| Crystal | Space group | Theory | Remark | Energy per atom referenced to the CsCl-type structure [meV per atom] |
|---|---|---|---|---|
| CsCl | P63/mmc | DFT-r2SCAN | doubtful: it includes the strain energy of another functional's geometry | 60.79 |